First-principles data

Within LAK on r²SCAN geometries, an O atom (bonded to 2 In, 1 Ga and 1 Zn; 3.61 Å from the defect) at an O vacancy (charge 0; the missing O was bonded to 2 In and 2 Zn; nearest metals In at 1.6 Å, In at 1.9 Å, Zn at 2.4 Å, Zn at 3.1 Å and Ga at 3.6 Å) in low-density amorphous InGaZnO4 (5.53 g/cm³) (remark: such values missed their lab check; a learned potential made the glass) is found to have a quadrupole coupling C_Q of ¹⁷O of 2.01 MHz.